Computed values

- wurtzite GaN, oxygen dopant on a nitrogen site complexed with the hydrogen interstitial, in its lowest form at each charge: r²SCAN (remark: the pair may not be bound; not checked against measurements) lowest principal elastic dipole moment at charge +2 and E<sub>F</sub> = E<sub>v</sub> (positive sign: defect expands the lattice) 3.4 eV, intermediate principal double-force moment of the defect (elastic dipole, positive = expansive), charge +2, Fermi level at the top of the valence band 6.8 eV, most positive principal value of the elastic dipole tensor for charge state +2, Fermi level pinned at the VBM (positive for an expansive defect) 11.2 eV
- 4H-SiC, boron dopant on a silicon site complexed with a silicon monovacancy, in the lowest form on its migration path: GGA-PBEsol (remark: a rival form or path lies close; the pair may not be bound; the supercell may bias an open shell's anisotropy; not checked against measurements) lowest principal elastic dipole moment at charge -2 and E<sub>F</sub> = E<sub>v</sub> (positive sign: defect expands the lattice) -10.4 eV, intermediate principal double-force moment of the defect (elastic dipole, positive = expansive), charge -2, Fermi level at the top of the valence band -5.9 eV, most positive principal value of the elastic dipole tensor for charge state -2, Fermi level pinned at the VBM (positive for an expansive defect) -1.1 eV
- diamond cubic Si in Fd-3m, B on Si's site next to Zn on Si's site, in its lowest form at each charge: HSE (remark: the pair may not be bound) lowest principal elastic dipole moment at charge -2 and E<sub>F</sub> = E<sub>v</sub> (positive sign: defect expands the lattice) -10.6 eV, intermediate principal double-force moment of the defect (elastic dipole, positive = expansive), charge -2, Fermi level at the top of the valence band -6.4 eV, most positive principal value of the elastic dipole tensor for charge state -2, Fermi level pinned at the VBM (positive for an expansive defect) -6.4 eV
- α-quartz SiO<sub>2</sub>, phosphorus dopant on a silicon site complexed with an oxygen monovacancy, in its lowest form at each charge: DD-r²SCAN (remark: depends on the cell's size; not checked against measurements) lowest principal elastic dipole moment at charge -1 and E<sub>F</sub> = E<sub>v</sub> (positive sign: defect expands the lattice) -12.9 eV, intermediate principal double-force moment of the defect (elastic dipole, positive = expansive), charge -1, Fermi level at the top of the valence band 2.1 eV, most positive principal value of the elastic dipole tensor for charge state -1, Fermi level pinned at the VBM (positive for an expansive defect) 6.3 eV
- beta-Ga2O3 in C2/m, N on O's site next to Ti on Ga's site, in its lowest form at each charge: HSE (remark: the pair may not be bound; the supercell may bias an open shell's anisotropy; not checked against measurements) lowest principal elastic dipole moment at charge +1 and E<sub>F</sub> = E<sub>v</sub> (positive sign: defect expands the lattice) 1.6 eV, intermediate principal double-force moment of the defect (elastic dipole, positive = expansive), charge +1, Fermi level at the top of the valence band 4.7 eV, most positive principal value of the elastic dipole tensor for charge state +1, Fermi level pinned at the VBM (positive for an expansive defect) 4.8 eV
- α-Al<sub>2</sub>O<sub>3</sub> in R-3c, beryllium interstitial, in the lowest form on its migration path: HSE (remark: not checked against measurements) lowest principal elastic dipole moment at charge +2 and E<sub>F</sub> = E<sub>v</sub> (positive sign: defect expands the lattice) -4.0 eV, intermediate principal double-force moment of the defect (elastic dipole, positive = expansive), charge +2, Fermi level at the top of the valence band -4.0 eV, most positive principal value of the elastic dipole tensor for charge state +2, Fermi level pinned at the VBM (positive for an expansive defect) 28.9 eV
- beta-Si<sub>3</sub>N<sub>4</sub>, hafnium dopant on a silicon site, in its lowest form at each charge: DD-r²SCAN (remark: not checked against measurements) lowest eigenvalue of the elastic dipole tensor in charge state 0 (positive for lattice expansion) 14.4 eV, P<sub>2</sub> (q = 0), elastic dipole tensor eigenvalue with P<sub>1</sub> ≤ P<sub>2</sub> ≤ P<sub>3</sub> (positive for expansion) 21.9 eV, maximum eigenvalue of the elastic dipole tensor P<sub>ij</sub> for q = 0 (positive = expansive) 25.3 eV
- InGaZnO<sub>4</sub> in P2/m, gallium interstitial, with its cations ordered, in its lowest form at each charge: HSE (remark: the same atoms are lower as another defect; not checked against measurements) lowest principal elastic dipole moment at charge +1 and E<sub>F</sub> = E<sub>v</sub> (positive sign: defect expands the lattice) 17.4 eV, intermediate principal double-force moment of the defect (elastic dipole, positive = expansive), charge +1, Fermi level at the top of the valence band 19.1 eV, most positive principal value of the elastic dipole tensor for charge state +1, Fermi level pinned at the VBM (positive for an expansive defect) 36.2 eV
- B20 CoSi in P213, Re on Co's site: RPBE (remark: not checked against measurements) lowest principal elastic dipole moment (positive sign: defect expands the lattice) 10.4 eV, middle principal value of the elastic dipole tensor P<sub>ij</sub> (positive = expands the crystal) 11.3 eV, largest principal value of the elastic dipole tensor (positive for lattice expansion) 11.3 eV
- wurtzite AlN in P63mc, Mg on Al's site next to a vacancy of Al, in its lowest form at each charge: DD-r²SCAN (remark: the spin is unsure; not checked against measurements) lowest principal elastic dipole moment at charge -1 and E<sub>F</sub> = E<sub>v</sub> (positive sign: defect expands the lattice) 5.1 eV, intermediate principal double-force moment of the defect (elastic dipole, positive = expansive), charge -1, Fermi level at the top of the valence band 17.0 eV, most positive principal value of the elastic dipole tensor for charge state -1, Fermi level pinned at the VBM (positive for an expansive defect) 17.5 eV
- HfO<sub>2</sub> in Pca2<sub>1</sub>, indium interstitial, in the lowest form on its migration path: HSE (remark: depends on the cell's size; not checked against measurements) lowest principal elastic dipole moment at charge +3 and E<sub>F</sub> = E<sub>v</sub> (positive sign: defect expands the lattice) 26.7 eV, intermediate principal double-force moment of the defect (elastic dipole, positive = expansive), charge +3, Fermi level at the top of the valence band 32.7 eV, most positive principal value of the elastic dipole tensor for charge state +3, Fermi level pinned at the VBM (positive for an expansive defect) 52.1 eV
- khatyrkite (CuAl<sub>2</sub>), phosphorus dopant on an aluminum site: r²SCAN (remark: not checked against measurements) lowest principal elastic dipole moment (positive sign: defect expands the lattice) -3.3 eV, middle principal value of the elastic dipole tensor P<sub>ij</sub> (positive = expands the crystal) -1.9 eV, largest principal value of the elastic dipole tensor (positive for lattice expansion) 2.3 eV
- BN in F-43m, In on B's site next to a vacancy of B, in the lowest form on its migration path: GGA-PBEsol (remark: a rival form or path lies close; not checked against measurements) lowest principal elastic dipole moment at charge -3 and E<sub>F</sub> = E<sub>v</sub> (positive sign: defect expands the lattice) 27.3 eV, intermediate principal double-force moment of the defect (elastic dipole, positive = expansive), charge -3, Fermi level at the top of the valence band 49.8 eV, most positive principal value of the elastic dipole tensor for charge state -3, Fermi level pinned at the VBM (positive for an expansive defect) 55.9 eV
- monoclinic ZrO<sub>2</sub> in P2<sub>1</sub>/c, copper interstitial, in the lowest form on its migration path: GGA-PBEsol (remark: not checked against measurements) lowest principal elastic dipole moment at charge +1 and E<sub>F</sub> = E<sub>v</sub> (positive sign: defect expands the lattice) 2.9 eV, intermediate principal double-force moment of the defect (elastic dipole, positive = expansive), charge +1, Fermi level at the top of the valence band 5.6 eV, most positive principal value of the elastic dipole tensor for charge state +1, Fermi level pinned at the VBM (positive for an expansive defect) 12.3 eV
- bixbyite In<sub>2</sub>O<sub>3</sub> in Ia-3, niobium dopant on an indium site, in its lowest form at each charge: HSE (remark: not checked against measurements) lowest principal elastic dipole moment at charge +2 and E<sub>F</sub> = E<sub>v</sub> (positive sign: defect expands the lattice) -2.6 eV, intermediate principal double-force moment of the defect (elastic dipole, positive = expansive), charge +2, Fermi level at the top of the valence band -2.4 eV, most positive principal value of the elastic dipole tensor for charge state +2, Fermi level pinned at the VBM (positive for an expansive defect) -1.5 eV
- cubic Y2O3 in Ia-3, interstitial H, in its lowest form at each charge: r²SCAN (remark: not checked against measurements) lowest principal elastic dipole moment at charge -1 and E<sub>F</sub> = E<sub>v</sub> (positive sign: defect expands the lattice) 2.1 eV, intermediate principal double-force moment of the defect (elastic dipole, positive = expansive), charge -1, Fermi level at the top of the valence band 3.9 eV, most positive principal value of the elastic dipole tensor for charge state -1, Fermi level pinned at the VBM (positive for an expansive defect) 3.9 eV
- hexagonal La<sub>2</sub>O<sub>3</sub> in P-3m1, hafnium dopant on a lanthanum site, in its lowest form at each charge: HSE (remark: not checked against measurements) lowest principal elastic dipole moment at charge -1 and E<sub>F</sub> = E<sub>v</sub> (positive sign: defect expands the lattice) -3.9 eV, intermediate principal double-force moment of the defect (elastic dipole, positive = expansive), charge -1, Fermi level at the top of the valence band 1.4 eV, most positive principal value of the elastic dipole tensor for charge state -1, Fermi level pinned at the VBM (positive for an expansive defect) 2.5 eV
- HfZrO<sub>4</sub> in Pc, silicon dopant on a hafnium site, an ordered alloy, in its lowest form at each charge: r²SCAN (remark: the supercell may bias an open shell's anisotropy; not checked against measurements) lowest principal elastic dipole moment at charge -1 and E<sub>F</sub> = E<sub>v</sub> (positive sign: defect expands the lattice) 2.5 eV, intermediate principal double-force moment of the defect (elastic dipole, positive = expansive), charge -1, Fermi level at the top of the valence band 4.2 eV, most positive principal value of the elastic dipole tensor for charge state -1, Fermi level pinned at the VBM (positive for an expansive defect) 6.6 eV